bare Ru(0001) versus methylated amorphous SiO2 (a model of SiOCH), with 2.8 Si-CH3 and 1.4 OH per nm², initial uptake of tricarbonyl(1,3-cyclohexadiene)ruthenium after the inhibitor acetic acid (100 Pa; a full layer wherever it stays), precursor supplied at 10 Pa
functional: transition-state theory on optB88-vdW//r²SCAN+rVV10 (no better than guessing on published processes)
remark: r2SCAN+rVV10 missed its lab check on sticking probabilities; first steps on ideal surfaces, not a film's selectivity; one patch of a glass that a learned potential made; the slab may have a lower form; this approach missed its lab check on selectivity; uptake on Ru(0001) is rough; uptake on SiOCH may be too high
log10(R_Ru(0001)/R_SiOCH) for uptake at 150 °C: -14.6
log10(R_Ru(0001)/R_SiOCH) for uptake at 250 °C: -12.4
log10(R_Ru(0001)/R_SiOCH) for uptake at 350 °C: -11.0